Calculated properties

## (2×1) Si(100) with one hydrogen atom chemisorbed on each atom of the surface dimers, etch step (*Si)2(*SiH)SiF + HF(g) → (*Si)(*SiH)SiF2 + *SiH (HF breaking the Si-Si back bond; biaxially strained by +2%), periodic slab with a lateral area of 1.23 nm²
transition-state theory on HSE06-D3(BJ)//r2SCAN+rVV10 results
remark: r2SCAN+rVV10 missed its lab check on barriers
log10(r/s⁻¹) for barrier crossing per vacant site from the gas at 1 Torr and 25 °C: -18.5
log10(r/s⁻¹) for barrier crossing per vacant site from the gas at 1 Torr and 250 °C: -9.3
log10(r/s⁻¹) for barrier crossing per vacant site from the gas at 1 Torr and 600 °C: -4.3
base-10 logarithm of the first-order rate constant in s⁻¹ for reaction of the adsorbed reactant at 25 °C: -14.2
base-10 logarithm of the first-order rate constant in s⁻¹ for reaction of the adsorbed reactant at 250 °C: -2.9
base-10 logarithm of the first-order rate constant in s⁻¹ for reaction of the adsorbed reactant at 600 °C: 3.1

## a-In-Ga-O (cation ratio In:Ga = 1:1), O atom (bonded to 2 In and 1 Ga; 2.68 Å from the defect) at an O vacancy holding two H (charge 0; as two H on metals; the missing O was bonded to 1 In and 2 Ga; nearest metals Ga at 1.8 Å, In at 2.1 Å, Ga at 2.9 Å, Ga at 3.0 Å and Ga at 3.3 Å)
DFT (r2SCAN) results
remark: such values missed their lab check; a learned potential made the glass; includes a lasting rearrangement of the glass
¹⁷O NMR quadrupolar coupling parameter C_Q: 4.33 MHz
EFG asymmetry parameter η: 0.23

## C [Fd-3m], Al on C's site next to As on C's site, in its lowest form at each charge
hybrid DFT (HSE06) results
lowest principal value of the defect elastic dipole, q = +2, Fermi energy at the valence-band maximum (expansion positive): 20.3 eV
intermediate principal double-force moment of the defect (elastic dipole, positive = expansive), charge +2, Fermi level at the top of the valence band: 65.6 eV
most positive principal value of the elastic dipole tensor for charge state +2, Fermi level pinned at the VBM (positive for an expansive defect): 65.6 eV

## Al(OMe)3 adsorbed on bare Cu(111), associative (non-dissociative) adsorption at 1.14 nm⁻²
r2SCAN+rVV10 results
remark: this method missed its lab check; counts from the monomer, though the vapour can be largely dimers
adsorbate binding energy Eb (more negative = stronger binding): -1.81 eV